Within PBEsol, Al3Cu7Ru2 (I-4m2) ((001) biaxial strain, ε = +2%) is found to have a DOS near EF (about ±0.4 eV) of 0.456 states/eV per atom, a largest single-site spin moment (m_max) of 0.001 Bohr magnetons, a ΔE vs. the undeformed cell of 1.903 meV/atom and an average in-plane normal stress (+ tensile, − compressive) of 0.924 GPa.
C8MoSi4Ti3 (R3m) (P = 6 GPa) was studied in LDA, where its DOS near EF (about ±0.4 eV) equals 0.233 states/eV per atom.
Within MS-B86bl, Pt4S6SeTe (P3m1) is found to have a DOS near EF (about ±0.4 eV) of 0.162 states/eV per atom.
CdPbS4Tl2 (P42/mcm) was studied in HSE06, where its DOS near EF (about ±0.4 eV) equals 0.288 states/eV per atom.
IrMnPt6 (I4/mmm) ((001) biaxial strain, ε = -1.2%) was studied in HISS, where its DOS near EF (about ±0.4 eV) equals 0.480 states/eV per atom, its spin polarization near EF equals -7.61 % and its largest single-site spin moment (m_max) equals 4.577 Bohr magnetons.
Within rev-vdW-DF2, Hf3Se5Te3Ti (P3m1) (+1.6% uniaxial strain parallel to [1-100]) is found to have a DOS near EF (about ±0.4 eV) of 0.320 states/eV per atom, a ΔE vs. the undeformed cell of 1.896 meV/atom and a longitudinal stress in uniaxial tension (+) or compression (−) of 1.509 GPa.
Within LDA, CuSn2O3 (P4mm) (on the lattice of CdSn2O3) is found to have a DOS near EF (about ±0.4 eV) of 0.402 states/eV per atom.
CsMnC3N3 (Fm-3m) was studied in r2SCAN, where its DOS near EF (about ±0.4 eV) equals 0.212 states/eV per atom, its spin polarization near EF equals -100 % and its largest single-site spin moment (m_max) equals 1.488 Bohr magnetons.
Au7Ca2LuP3 (I-4m2) was studied in SG4, where its DOS near EF (about ±0.4 eV) equals 0.365 states/eV per atom.
Within r2SCAN, cadmium tin diarsenide (Amm2) is found to have a DOS near EF (about ±0.4 eV) of 0.171 states/eV per atom.
La3Cu7Pd2 (R-3m) was studied in LDA, where its DOS near EF (about ±0.4 eV) equals 0.587 states/eV per atom.
Ta6HgAu (P4/mmm) was studied in r2SCAN, where its DOS near EF (about ±0.4 eV) equals 0.765 states/eV per atom.
Within LDA, Hf2S5Te3Zr2 (Pm) (-3.6% uniaxial strain parallel to [001]) is found to have a DOS near EF (about ±0.4 eV) of 0.196 states/eV per atom.
Ta2WMoSe8 (P-6m2) was studied in LDA, where its DOS near EF (about ±0.4 eV) equals 0.358 states/eV per atom.
ordered Ge1.25Si1.75C (Pm) (P = 20 GPa) was studied in TM, where its DOS near EF (about ±0.4 eV) equals 0.116 states/eV per atom.
Within r2SCAN, Fe8Ge4Li3Zn (I4/mmm) (remark: doubtful: it relaxed to a cell whose proportions differ from the given one's by over 8%) is found to have a DOS near EF (about ±0.4 eV) of 0.489 states/eV per atom, a spin polarization near EF of -38.49 %, a shear modulus (VRH average) of 25.58 GPa, a VRH Young's modulus of 67.65 GPa, an elastic stiffness coefficient c11 of 89.53 GPa and an elastic stiffness coefficient c12 of 79.29 GPa.
Within PBEsol, TaMo6Cr (C2/m) (Cmmm order) is found to have a DOS near EF (about ±0.4 eV) of 0.607 states/eV per atom.
Within r2SCAN, CS2Sc4Se (P-1) is found to have a DOS near EF (about ±0.4 eV) of 0.321 states/eV per atom.
HfTa3Zn8 (P3m1) (in the HfZr3Zn8 lattice) was studied in r2SCAN, where its DOS near EF (about ±0.4 eV) equals 0.709 states/eV per atom.
Sr3Ru2O7 (I4/mmm) was studied in EV93, where its DOS near EF (about ±0.4 eV) equals 0.332 states/eV per atom, its spin polarization near EF equals -49.18 % and its largest single-site spin moment (m_max) equals 1.410 Bohr magnetons.
Al4MoNb3 (P-1) was studied in LDA, where its DOS near EF (about ±0.4 eV) equals 0.712 states/eV per atom.
Within HSE06, C8Nb3Si5 (P3m1) (P = 8 GPa) is found to have a DOS near EF (about ±0.4 eV) of 0.251 states/eV per atom.
Within PBEsol, N6Nb5Ta (R3) is found to have a DOS near EF (about ±0.4 eV) of 0.333 states/eV per atom.
Al2Ir2MnZnZr2 (Fmm2) was studied in r2SCAN, where its DOS near EF (about ±0.4 eV) equals 0.399 states/eV per atom.
Within HSE06, Hf2MnPt9 (P4/mmm) (spins antiparallel between neighbouring (001) planes) is found to have a DOS near EF (about ±0.4 eV) of 0.354 states/eV per atom and a largest single-site spin moment (m_max) of 4.421 Bohr magnetons.
Within PBEsol, MnNbRh2 (P4/mmm) is found to have a DOS near EF (about ±0.4 eV) of 0.906 states/eV per atom, a spin polarization near EF of 27.00 %, a shear modulus (VRH average) of 81.44 GPa, a VRH Young's modulus of 217.4 GPa, an elastic stiffness coefficient c11 of 315.1 GPa and an elastic stiffness coefficient c12 of 132.8 GPa.
Within r²SCAN+SOC, B4Mo3V (Pm) is found to have a DOS near EF (about ±0.4 eV) of 0.476 states/eV per atom.
Se8TaW3 (Pmm2) (+1.6% biaxial strain in (010), no Poisson relaxation) was studied in r²SCAN+D3(BJ), where its DOS near EF (about ±0.4 eV) equals 0.263 states/eV per atom, its ΔE vs. the undeformed cell equals 7.480 meV/atom and its average in-plane normal stress (+ tensile, − compressive) equals 3.549 GPa.
Within r2SCAN, Ag3BiSe4 (Pc) is found to have a DOS near EF (about ±0.4 eV) of 0.591 states/eV per atom.
ZrCoGe (Pnma) (-2% uniaxial strain along [010]) was studied in HISS, where its DOS near EF (about ±0.4 eV) equals 0.456 states/eV per atom.
Hf3Ti2Se7Te3 (P3m1) (on the lattice of Hf3Zr2Se7Te3) was studied in r²SCAN+rVV10, where its DOS near EF (about ±0.4 eV) equals 0.323 states/eV per atom.
Ge2Mn (I4/mcm) was studied in HSE06, where its DOS near EF (about ±0.4 eV) equals 0.340 states/eV per atom, its spin polarization near EF equals -14.89 % and its largest single-site spin moment (m_max) equals 2.920 Bohr magnetons.